Computed values

formula  space group  functional  average volume per atom [Å³ per atom]
monoclinic Mn2AlGe2  P21/m  DFT-r2SCAN  16
BiAlRuTe5  Cm  r2SCAN+rVV10  31